A surface O atom (bonded to H and Hf, and to Ta of the adsorbate; donating an H bond to O; 0.6 Å above the adsorbate-free surface's top heavy atom) beside reacted Ta(NtBu)(NEt2)3 (turned into C16H40N4Ta (with H from the slab, on O)) on hydroxylated monoclinic HfO$_2$(-111) surface (2.3 terminal OH/nm², 2.3 bridging OH/nm²) (surface concentration Γ = 0.57 nm⁻²) was studied in r2SCAN ΔSCF on r2SCAN+rVV10 geometries (remark: its lab check passed, but had no case like this; other products may be lower), where its binding energy E$_b$ of the oxygen 1s level with respect to the vacuum level of the surface without adsorbates (calibrated to one measured line) equals 535.96 eV, its oxygen 1s core-electron binding energy shift (ΔCEBE) from the same level in the substrate equals 0.76 eV, its O 1s core-level shift excluding final-state screening, relative to the same line of the substrate equals 0.02 eV and its final-state relaxation term in BE(O 1s) − BE(substrate O 1s) equals 0.74 eV.